gas-phase reaction Fe(CO)4(thf) → Fe(CO)3(thf) + CO, thf: tetrahydrofuran
functional: a collision-limit estimate on r2SCAN-D4//PBE0-D3(BJ)
remark: not checked against measurements; a ground state's spin is unsure
log10 of an upper bound on the high-pressure rate constant in s⁻¹ (200 °C): 5.4
log10 of an upper bound on the high-pressure rate constant in s⁻¹ (300 °C): 7.9
log10 of an upper bound on the high-pressure rate constant in s⁻¹ (400 °C): 9.7

gas-phase reaction VCl3I → VCl3 + I
functional: a collision-limit estimate on CCSD(T)//PBE0-D3(BJ)
remark: not checked against measurements; the program warned about an electronic state
log10 of an upper bound on the high-pressure rate constant in s⁻¹ (200 °C): -2.1
log10 of an upper bound on the high-pressure rate constant in s⁻¹ (300 °C): 1.2
log10 of an upper bound on the high-pressure rate constant in s⁻¹ (400 °C): 3.4

gas-phase reaction NiCl2(SMe2) → NiCl2 + Me2S
functional: a collision-limit estimate on CCSD(T)//PBE0-D3(BJ)
remark: not checked against measurements; the program warned about an electronic state
log10 of an upper bound on the high-pressure rate constant in s⁻¹ (200 °C): 5.1
log10 of an upper bound on the high-pressure rate constant in s⁻¹ (300 °C): 7.1
log10 of an upper bound on the high-pressure rate constant in s⁻¹ (400 °C): 8.5

gas-phase reaction Fe(CO)4(PF3) → Fe(CO)3(PF3) + CO
functional: a collision-limit estimate on r2SCAN-D4//PBE0-D3(BJ)
remark: not checked against measurements
log10 of an upper bound on the high-pressure rate constant in s⁻¹ (200 °C): -1.2
log10 of an upper bound on the high-pressure rate constant in s⁻¹ (300 °C): 2.4

gas-phase reaction Sr(Me-amd)2 → Sr(Me-amd) + Me-amd, Me-amd: N,N'-dimethylacetamidinato
functional: a collision-limit estimate on PBE0-D3(BJ)
remark: not checked against measurements
log10 of an upper bound on the high-pressure rate constant in s⁻¹ (200 °C): -21.0
log10 of an upper bound on the high-pressure rate constant in s⁻¹ (300 °C): -13.8
log10 of an upper bound on the high-pressure rate constant in s⁻¹ (400 °C): -8.6

gas-phase reaction Ta(SiH3)F4 → Ta(SiH3)F3 + F
functional: a collision-limit estimate on r2SCAN-D4//PBE0-D3(BJ)
remark: not checked against measurements
log10 of an upper bound on the high-pressure rate constant in s⁻¹ (200 °C): -46.9
log10 of an upper bound on the high-pressure rate constant in s⁻¹ (300 °C): -35.7
log10 of an upper bound on the high-pressure rate constant in s⁻¹ (400 °C): -27.7

gas-phase reaction [ZnMeF]2 → 2 ZnMeF
functional: a collision-limit estimate on ωB97M(2)//PBE0-D3(BJ)
remark: not checked against measurements
log10 of an upper bound on the high-pressure rate constant in s⁻¹ (200 °C): 4.4
log10 of an upper bound on the high-pressure rate constant in s⁻¹ (300 °C): 6.6
log10 of an upper bound on the high-pressure rate constant in s⁻¹ (400 °C): 8.1

gas-phase reaction CuCp(PF3) → CuCp + PF3
functional: a collision-limit estimate on r2SCAN-D4//PBE0-D3(BJ)
remark: not checked against measurements
log10 of an upper bound on the high-pressure rate constant in s⁻¹ (200 °C): -7.2
log10 of an upper bound on the high-pressure rate constant in s⁻¹ (300 °C): -2.7
log10 of an upper bound on the high-pressure rate constant in s⁻¹ (400 °C): 0.5

the gas-phase reaction AlMeCl2(NCMe) → AlMeCl2 + MeCN, NCMe: acetonitrile
functional: a collision-limit estimate on PBE0-D3(BJ)
remark: not checked against measurements
log10 of an upper bound on the high-pressure rate constant in s⁻¹ (200 °C): 6.4
log10 of an upper bound on the high-pressure rate constant in s⁻¹ (300 °C): 8.4
log10 of an upper bound on the high-pressure rate constant in s⁻¹ (400 °C): 9.7

gas-phase reaction GaBr3(py) → GaBr3 + pyridine, py: pyridine
functional: a collision-limit estimate on PBE0-D3(BJ)
remark: not checked against measurements
log10 of an upper bound on the high-pressure rate constant in s⁻¹ (200 °C): 3.5
log10 of an upper bound on the high-pressure rate constant in s⁻¹ (300 °C): 6.1
log10 of an upper bound on the high-pressure rate constant in s⁻¹ (400 °C): 7.9

gas-phase reaction BF3(py) → BF3 + pyridine, py: pyridine
functional: a collision-limit estimate on CCSD(T)//PBE0-D3(BJ)
remark: not checked against measurements
log10 of an upper bound on the high-pressure rate constant in s⁻¹ (200 °C): 7.4
log10 of an upper bound on the high-pressure rate constant in s⁻¹ (300 °C): 9.3
log10 of an upper bound on the high-pressure rate constant in s⁻¹ (400 °C): 10.6

gas-phase reaction Ti(NiPr2)(OMe)3 → Ti(OMe)3 + NiPr2
functional: a collision-limit estimate on r2SCAN-D4//PBE0-D3(BJ)
remark: not checked against measurements
log10 of an upper bound on the high-pressure rate constant in s⁻¹ (200 °C): -11.5
log10 of an upper bound on the high-pressure rate constant in s⁻¹ (300 °C): -5.9
log10 of an upper bound on the high-pressure rate constant in s⁻¹ (400 °C): -1.9

gas-phase reaction NiCl2(CO) → NiCl2 + CO
functional: a collision-limit estimate on CCSD(T)//PBE0-D3(BJ)
remark: not checked against measurements; a ground state's spin is unsure; the program warned about an electronic state
log10 of an upper bound on the high-pressure rate constant in s⁻¹ (200 °C): 10.4
log10 of an upper bound on the high-pressure rate constant in s⁻¹ (300 °C): 11.4
log10 of an upper bound on the high-pressure rate constant in s⁻¹ (400 °C): 12.0

gas-phase reaction [Y(NHMe)3]2 → 2 Y(NHMe)3
functional: a collision-limit estimate on CCSD(T)//PBE0-D3(BJ)
remark: not checked against measurements
log10 of an upper bound on the high-pressure rate constant in s⁻¹ (400 °C): -0.6

gas-phase reaction Hf(OMe)3(OiPr) → Hf(OMe)3 + OiPr
functional: a collision-limit estimate on r2SCAN-D4//PBE0-D3(BJ)
remark: not checked against measurements
log10 of an upper bound on the high-pressure rate constant in s⁻¹ (200 °C): -31.9
log10 of an upper bound on the high-pressure rate constant in s⁻¹ (300 °C): -22.8
log10 of an upper bound on the high-pressure rate constant in s⁻¹ (400 °C): -16.4

gas-phase reaction [Cd(OMe)2]2 → 2 Cd(OMe)2
functional: a collision-limit estimate on r2SCAN-D4//PBE0-D3(BJ)
remark: not checked against measurements
log10 of an upper bound on the high-pressure rate constant in s⁻¹ (200 °C): 2.5